Computed values

| formula | case | method | remark | D_0 [eV] |
|---|---|---|---|---|
| gas-phase dissociation Nb(NtBu)(NEt2) → Nb(NEt2) + NtBu | - | ωB97M-V//ωB97X-D3(BJ) | not checked against measurements; a ground state's spin is unsure | 5.06 |
| gas-phase dissociation MoCl(NMe2) → Mo(NMe2) + Cl | - | B2GP-PLYP-D3(BJ)//ωB97X-D3(BJ) | not checked against measurements | 4.66 |
| removal of one chlorine atom from an isolated InCl2(OH2) molecule to leave InCl(OH2) | - | ωB97M-V//ωB97X-D3(BJ) | not checked against measurements | 2.14 |
| removal of one iodine atom from an isolated CaI2 molecule to leave CaI | - | ωB97M-V//ωB97X-D3(BJ) | not checked against measurements | 3.68 |
| gas-phase dissociation Ni(CO)(CNMe) → Ni(CNMe) + CO | CNMe: methyl isocyanide | CCSD(T)//ωB97X-D3(BJ) | not checked against measurements; some of this molecule's thresholds have a large triples correction | 2.16 |
| gas-phase dissociation AlCl(NMe3) → AlCl + NMe3 | - | PBE0-D3(BJ)//ωB97X-D3(BJ) | not checked against measurements | 0.66 |
| removal of one fluorine atom from an isolated SiFClBr molecule to leave SiClBr | - | r²SCAN-D4//ωB97X-D3(BJ) | not checked against measurements | 4.88 |
| gas-phase dissociation SnMe2Cl2 → SnMe2Cl + Cl | - | PBE0-D3(BJ)//ωB97X-D3(BJ) | not checked against measurements | 4.00 |
| gas-phase dissociation SiMe(OH)2 → Si(OH)2 + CH3 | - | r²SCAN-D4//ωB97X-D3(BJ) | not checked against measurements | 1.83 |
| gas-phase dissociation SnMe(NH2)2 → Sn(NH2)2 + CH3 | - | B2GP-PLYP-D3(BJ)//ωB97X-D3(BJ) | not checked against measurements | 0.75 |
| removal of one hydrogen atom from an isolated MoH2 molecule to leave MoH | - | PBE0-D3(BJ)//ωB97X-D3(BJ) | not checked against measurements | 2.30 |
| removal of one fluorine atom from an isolated TaH2F molecule to leave TaH2 | - | r²SCAN-D4//ωB97X-D3(BJ) | not checked against measurements; a ground state's spin is unsure | 6.89 |